{"compound": "amorphous ternary oxide containing gallium and zinc in a mole ratio of 1 to 1", "system": "O atom (bonded to 1 Ga and 2 Zn; 1.57 Å from the defect) at interstitial H (charge +1; as a hydroxyl; nearest metals Zn at 2.5 Å, Ga at 2.5 Å, Ga at 2.5 Å, Ga at 2.6 Å and Zn at 2.8 Å)", "method": "HSE06 on r²SCAN geometries", "remark": "such values missed their lab check; a learned potential made the glass; includes a lasting rearrangement of the glass", "quadrupole coupling C_Q of ¹⁷O [MHz]": -4.19}
{"compound": "amorphous ternary oxide containing indium and gallium in a mole ratio of 1 to 1", "system": "O atom (bonded to 2 In and 1 Ga; 2.97 Å from the defect) (the lower in coupling of 2 such) at an O vacancy (charge +2; the missing O was bonded to 1 In and 2 Ga; nearest metals Ga at 1.7 Å, Ga at 1.8 Å, In at 2.1 Å, Ga at 2.9 Å and Ga at 3.2 Å)", "method": "HSE06 on r²SCAN geometries", "remark": "such values missed their lab check; a learned potential made the glass; includes a lasting rearrangement of the glass", "quadrupole coupling C_Q of ¹⁷O [MHz]": 5.69}
{"compound": "amorphous mixed oxide of indium, gallium and zinc in the atomic proportions 5:1:3", "system": "O atom (bonded to 1 In and 3 Zn; 2.97 Å from the defect) at an O vacancy holding one H (charge -1; as H on metal; the missing O was bonded to 2 In, 1 Ga and 1 Zn; nearest metals Ga at 1.8 Å, In at 2.1 Å, In at 2.2 Å, Zn at 2.2 Å and In at 3.5 Å)", "method": "LAK on r²SCAN geometries", "remark": "such values missed their lab check; a learned potential made the glass; it may ionize in a larger cell; metals trap two of the electrons, and in HSE06 such forms are almost never as stable as charge +1; the sign means little, as η is near 1", "quadrupole coupling C_Q of ¹⁷O [MHz]": 2.58}
{"compound": "amorphous ternary oxide containing gallium and zinc in a mole ratio of 1 to 5", "system": "O atom (bonded to 4 Zn; 2.49 Å from the defect) at an O vacancy holding one H (charge -1; as H on metal; the missing O was bonded to 1 Ga and 2 Zn; nearest metals Ga at 1.5 Å, Zn at 1.5 Å, Zn at 1.9 Å, Zn at 3.1 Å and Zn at 3.2 Å)", "method": "LAK on r²SCAN geometries", "remark": "such values missed their lab check; a learned potential made the glass; it may ionize in a larger cell; metals trap two of the electrons, and in HSE06 such forms are almost never as stable as charge +1", "quadrupole coupling C_Q of ¹⁷O [MHz]": 2.20}